formula  case  theory  remark  mean polar displacement of Mg along a [Å]  mean polar displacement of Mg along b [Å]  mean polar displacement of Mg along c [Å]
Ge_Mg + V_Mg co-doped rocksalt MgO (2 and 2 per 16 f.u.)  most favorable arrangement found, cell and ions relaxed, space group P4mm, referred to pseudo-cubic axes a ≤ b ≤ c  r²SCAN+rVV10  not checked against measurements; functionals disagree on whether it's polar; includes local shifts around the defects  0.004  0.000  0.000